DFT results

We ran PET-MAD-S 1.6 (machine-learned potential) on Hf2NbMo3 (space group R-3m) (+2% biaxial strain parallel to (0001), zero out-of-plane strain) and found that its E(ε) − E(0) is 17.04 meV/atom and its ⟨σ∥⟩ (tension positive) is 6.544 GPa.